First-principles data

Calculations on gaseous CH3CH2OH with PBE0-D3(BJ) yield a shortest C-H distance of 1.090 Å, a longest C-H distance of 1.10 Å, a C-C distance of 1.51 Å, a C-O distance of 1.42 Å and a O-H distance of 0.96 Å.